Task: estimate the DFT (r2SCAN) result for NaAlS₂ (No. 166).
Answer: enthalpy of formation -1.39 eV atom⁻¹

Q: What does hybrid DFT (HSE06) give for LaScIn₂O₆ (No. 148)?
A: The enthalpy of formation is -2.57 eV atom⁻¹.